HSE06 run on L12 Fe3Ga, uniaxially strained by +1.5% along [111] finished: magnetic moment = 1.98 μB/atom
r²SCAN run on L21 GdAg2In, +4.5% shear deformation between [110] and [001] finished: magnetic moment = 1.81 μB/atom
PBEsol run on orthorhombic La2FePdGe4 in No. 38, ferromagnetic finished: magnetic moment = 0.11 μB/atom
PBEsol+SOC run on orthorhombic KUCuTe3 in No. 63 finished: magnetic moment = 0.27 μB/atom
PBEsol run on tetragonal WIr2Co in No. 139 finished: magnetic moment = 0.34 μB/atom
HSE12 run on double perovskite Ba2LuRuO6, relaxed from Fm-3m finished: magnetic moment = 0.30 μB/atom
WC run on orthorhombic MnPt2Al in No. 65, +3% biaxial strain parallel to (010) (remark: not the ground state) finished: magnetic moment = 1.08 μB/atom
r2SCAN+SOC run on CaCu5-type lanthanum pentanickel finished: magnetic moment = 0.27 μB/atom
PBEsol run on tetragonal PtNi6Au in No. 123 finished: magnetic moment = 0.49 μB/atom
PBEsol run on orthorhombic CaCe3Se4 in No. 65 finished: magnetic moment = 0.36 μB/atom
BEEF-vdW run on tetragonal Fe4CoGa5 in No. 123, -2% biaxial strain parallel to (001) finished: magnetic moment = 0.23 μB/atom
r²SCAN run on tetragonal NbW3Co8 in No. 115 finished: magnetic moment = 1.31 μB/atom
PBEsol+SOC run on monoclinic EuNi2In2 in No. 12 finished: magnetic moment = 1.35 μB/atom
PBEsol run on tetragonal MnRh2In in No. 123, -2% biaxial strain parallel to (001) finished: magnetic moment = 1.07 μB/atom
r²SCAN run on Co5Pd4 in I4/mmm finished: magnetic moment = 1.22 μB/atom
PBEsol run on orthorhombic TbNiC2 in No. 38 finished: magnetic moment = 1.48 μB/atom
vdW-DF-cx run on α-diiron trioxide, at p = 10 GPa (remark: doubtful: the result may owe much to the strain of another method's geometry) finished: magnetic moment = 0.40 μB/atom [measured: Fe2O3 (α (hematite), R-3c) at ambient pressure: saturation moment per atom 0.002 μB (in a saturating field, along perpendicular to [111], weak ferromagnetic moment of canted antiferromagnet)]
r²SCAN run on hexagonal FeCoZn in No. 194 finished: magnetic moment = 1.36 μB/atom
PBEsol run on orthorhombic YMnFeSi2 in No. 22, at p = 3 GPa finished: magnetic moment = 0.51 μB/atom
LDA run on NpRh2Ge2 in I4/mmm finished: magnetic moment = 0.80 μB/atom
LDA run on orthorhombic Pt4Ni2Pd3 in No. 71 finished: magnetic moment = 0.34 μB/atom
HSE06 run on orthorhombic Mg2VO3 in No. 71, uniaxially strained by +1% along [010] finished: magnetic moment = 0.00 μB/atom
r2SCAN0 run on C6H18Cr2N12 in R-3, +1.6% uniaxial strain along [1-100], other dimensions held finished: magnetic moment = 0.16 μB/atom
rev-vdW-DF2 run on monoclinic TiMnTe4 in No. 12, at p = 8 GPa finished: magnetic moment = 0.37 μB/atom
r²SCAN run on orthorhombic Nb2FeCo2 in No. 71 finished: magnetic moment = 0.62 μB/atom
PBEsol+SOC run on tetragonal PuAsTe in No. 129 finished: magnetic moment = 1.46 μB/atom
r²SCAN run on tetragonal MoCrIr6 in No. 123, under uniaxial strain of -4.5% in the [100] direction, other dimensions fixed finished: magnetic moment = 0.27 μB/atom
rSCAN run on tetragonal Mn4HgO5 in No. 87, ferromagnetic finished: magnetic moment = 1.93 μB/atom
r²SCAN run on tetragonal BaRuO4 in No. 141, cell parameters taken from CaRuO4 finished: magnetic moment = 0.00 μB/atom
optPBE-vdW run on orthorhombic Fe7Ni in No. 47 finished: magnetic moment = 2.25 μB/atom
PBEsol run on rhombohedral KNdO2 in No. 166, biaxially strained by +1.5% in the (10-10) plane, cell otherwise fixed finished: magnetic moment = 0.75 μB/atom
PBEsol run on tetragonal TiMn2Mg in No. 123 (remark: doubtful) finished: magnetic moment = 0.92 μB/atom